With r2SCAN, we obtain for Y2NiIn3 in Pmm2 a formation energy per atom of -0.5 eV atom⁻¹. Calculations on Ca2LaAgSe4 in P2/m with r2SCAN+rVV10 yield a 46 component of the elastic stiffness tensor in Voigt notation of 5.1 GPa. Calculations on La2IrInC in P4/mmm with r2SCAN yield a mean Bader basin volume V_Bader of La of 22.9 Å3, a mean Bader basin volume V_Bader of Ir of 26.6 Å3, a mean Bader basin volume V_Bader of In of 32.6 Å3 and a mean Bader basin volume V_Bader of C of 12.4 Å3. With r2SCAN, we obtain for LaYO2Se in P21/m an energy spacing of the two uppermost valence bands of 0.27 eV.